Calculated properties

r²SCAN predicts that the Po1 Y1 (101̄0) surface in Fm3̄m, no. 225 (slab thickness = 6.3 Å) has an E_surf of 0.7 J m-2.
GGA-PBEsol gives the Cu2 Mn1 S4 Si1 (100) surface in I4̄2m, no. 121 (slab thickness = 10.6 Å) an E_surf of 0.9 J m-2.
EAM (force field) predicts that the Mo2 Ta3 W1 (101) surface in P4/mmm, no. 123 (slab thickness = 6.1 Å) has an E_surf of 2.6 J m-2.
PET-MAD-S 1.6 (machine-learned potential) predicts that the K1 Rh1 Se2 (101̄0) surface in P3̄m1, no. 164 (slab thickness = 13.2 Å) has an E_surf of 0.5 J m-2.
HISS predicts that the (010) surface of Zr3TaN2 in Cmcm (11.0 Å film) (remark: doubtful: it includes the strain energy of another functional's geometry) has an E_surf of 2.4 J m-2.
r²SCAN predicts that the Ce1 K1 Se4 (100) surface in P4/nbm, no. 125 (slab thickness = 9.4 Å) (remark: doubtful: it includes the strain energy of another functional's geometry) has an E_surf of 0.5 J m-2.
r2SCAN+D3(BJ)-ATM gives the Cu1 O1 Se1 Y1 (100) surface in P4/nmm, no. 129 (slab thickness = 7.7 Å) an E_surf of 1.1 J m-2.
PET-OMat-S (machine-learned potential) gives the Ag1 Mg1 Sr2 (110) surface in P4/mmm, no. 123 (slab thickness = 8.3 Å) an E_surf of 0.4 J m-2.
HSE gives the Ta (0001) surface in P6₃/mmc, no. 194 (slab thickness = 5.0 Å) (remark: doubtful: it includes the strain energy of another functional's geometry) an E_surf of 3.7 J m-2. In the lab, Ta (bcc, Im-3m) shows a mean surface energy of 2.8 J/m².
DFT-LDA predicts that the (10-10) surface of Sc3AsS2 in P-3m1 (6.4 Å film) (remark: doubtful: it includes the strain energy of another functional's geometry) has an E_surf of 1.6 J m-2.
MEAM (force field) predicts that the Co1 V11 (001) surface in Immm, no. 71 (slab thickness = 18.4 Å) has an E_surf of 2.6 J m-2.
HSE gives the (11-20) surface of La2RhSe in R-3m (6.2 Å film) (remark: doubtful: it includes the strain energy of another functional's geometry) an E_surf of 1.0 J m-2.